First-principles data

A (110)-oriented surface of Ag$_{2}$Au$_{3}$Zn$_{3}$ (P4mm) was studied in PBEsol, where its work function equals 4.72 eV.